DFT results

At the ωB97X-D3(BJ) level, the abstraction SiH$_{4}$(g) + Br(g) → SiH$_{3}$(g) + HBr(g) shows a Br-H distance (new bond in the second product) of 1.42 Å, a Br-H Mayer bond order (new bond in the second product) of 0.99 and a Hirshfeld charge on the Br in the second product of -0.10 e.